Crystal; Symmetry; Method; Harmonic average of the effective mass of holes over crystal directions [m₀]
Sb2SeS3; Cm; r2SCAN+rVV10; 0.443